{"compound": "orthorhombic HfPdTi", "space_group": "Pnma, orthorhombic", "system": "pressurized to 10 GPa", "method": "LDA", "volume per atom [A^3/atom]": 16}
{"compound": "TaP", "space_group": "Fm-3m", "method": "PBEsol+SOC", "density of states N(E) averaged over approximately E_F ± 0.2 eV [states/eV per atom]": 0.693}
{"compound": "tetragonal Sr2SnTiO6", "space_group": "I4/m, tetragonal", "method": "MACE-MPA-0 (machine-learned potential)", "lowest zone-centre optic mode frequency (negative when imaginary) [cm^-1]": -43.68}
{"compound": "tetragonal Cs3RbPt2Cl12", "space_group": "P-4m2, tetragonal", "system": "strained +4.5% in shear between [001] and [100]", "method": "PET-MAD-S 1.6 (machine-learned potential)", "elastic strain energy [meV/atom]": 1.702, "τ_shear [GPa]": 0.392}
{"compound": "monoclinic Li4SnCO6", "space_group": "C2, monoclinic", "system": "pressurized to 16 GPa", "method": "HSE", "calculated smallest direct gap [eV]": 5.811}
{"compound": "cubic Li3SrGaTe4", "space_group": "P-43m, cubic", "method": "PW91", "calculated band gap [eV]": 0.7}
{"compound": "rhombohedral InFe3O6", "space_group": "R3, rhombohedral", "method": "PET-OMat-S (machine-learned potential)", "elastic tensor component C44 [GPa]": 65.28, "ν_VRH": 0.323, "longitudinal wave velocity of the polycrystalline aggregate [km/s]": 6.862, "transverse wave speed c_T in a polycrystalline solid [km/s]": 3.511, "Debye temperature Θ_D from the average sound velocity [K]": 523.2}
{"compound": "tetragonal TaTiN2", "space_group": "P4/mmm, tetragonal", "method": "r²SCAN", "density of states N(E) averaged over approximately E_F ± 0.2 eV [states/eV per atom]": 0.420, "average band velocity magnitude at E_F [10⁵ m/s]": 8.817}
{"compound": "Ruddlesden-Popper Sr3Fe2O6", "space_group": "I4/mmm, tetragonal", "method": "PET-OMat-S (machine-learned potential)", "volume per atom [A^3/atom]": 14}
{"compound": "monoclinic GeSb2S2Te2", "space_group": "Cm, monoclinic", "system": "pressurized to 1 GPa", "method": "PET-OMat-S (machine-learned potential)", "volume per atom [A^3/atom]": 29}
{"compound": "trigonal ScGaP2", "space_group": "P3m1, trigonal", "method": "GGA-PBEsol", "density [g/cc]": 3.233, "mean distance to the closest neighbouring atom [Å]": 2.423, "unit-cell edge length a [Å]": 3.950, "unit-cell edge length c [Å]": 13.43, "average distance from the P site to its 4 nearest neighbors [Å]": 2.455}
{"compound": "In2As4N3Sb3", "space_group": "P3m1", "method": "r2SCAN+rVV10", "density of states N(E) averaged over approximately E_F ± 0.4 eV [states/eV per atom]": 0.401}
{"compound": "MgZn2S3", "space_group": "P3m1", "method": "PBEsol+D3", "calculated band gap [eV]": 2.3}
{"compound": "hexagonal NdAuPb", "space_group": "P6_3mc, hexagonal", "method": "MACE-MPA-0 (machine-learned potential)", "volume per atom [A^3/atom]": 26}
{"compound": "paramelaconite (Cu4O3)", "system": "under biaxial strain of +3.6% in the (001) plane, other dimensions fixed", "method": "MACE-MPA-0 (machine-learned potential)", "elastic strain energy [meV/atom]": 19.99, "mean biaxial stress (tension positive) [GPa]": 6.650}
{"compound": "hexagonal Y2GaP3", "space_group": "P-6m2, hexagonal", "method": "LDA", "remark": "doubtful", "density of states N(E) averaged over approximately E_F ± 0.2 eV [states/eV per atom]": 0.320}